Simulation summary

r²SCAN predicts that Ca2PdP2 [C2/m] has an absorption cross section per unit volume of a small sphere in water from 400 to 700 nm of 11 μm²/μm³ and an absorption cross section per unit volume of a small sphere in water from 700 to 1350 nm of 3.8 μm²/μm³.

r²SCAN predicts that Sn3CuSr2 [Fmmm, no. 69] has an absorption cross section per unit volume of a small sphere in water from 400 to 700 nm of 13 μm²/μm³ and an absorption cross section per unit volume of a small sphere in water from 700 to 1350 nm of 4.8 μm²/μm³.

r²SCAN predicts that ScY2Ge2 [P4/mbm, no. 127] has an absorption cross section per unit volume of a small sphere in water from 400 to 700 nm of 15 μm²/μm³ and an absorption cross section per unit volume of a small sphere in water from 700 to 1350 nm of 5.3 μm²/μm³.

r²SCAN gives Zr2HfMgN [P4/mmm, no. 123] an absorption cross section per unit volume of a small sphere in water from 400 to 700 nm of 15 μm²/μm³ and an absorption cross section per unit volume of a small sphere in water from 700 to 1350 nm of 5.7 μm²/μm³.